Simulation summary

Formula & System & Functional & Remark & ΔE$_B$(Ru 3d5/2) relative to the substrate line [eV] \\
\hline
bare RuAl(110) & surface Ru atom (bonded to 6 Al and 4 Ru, and to Cl of the adsorbate; 0.1 Å above the adsorbate-free surface's top heavy atom; one of 3 alike) beside reacted GeCl4 (split into ClGe (on Ru) and 3 × Cl (on Al and Ru)), coverage 1.00 per nm² & RPBE ΔSCF on r2SCAN+rVV10 geometries & its lab check passed, but had no case like this; other products may be lower & 0.01 \\